First-principles data

At the HSE06+D3 level, bismuth zinc titanate (space group No. 6) shows a calculated min. direct gap of 3.54 eV, a calculated density of 7.81 g/cm3 and an E_compound − E_competing phases of 48 meV atom⁻¹. At the HSE06 level, MgTh₂N₃I (space group No. 164) shows a calculated min. direct gap of 2.80 eV. According to PBE, Na₂CdGeS₄ (space group No. 7) has a calculated min. direct gap of 2.33 eV. At the HSE06 level, intermetallic LiBaBi (space group No. 62) shows a calculated min. direct gap of 0.91 eV.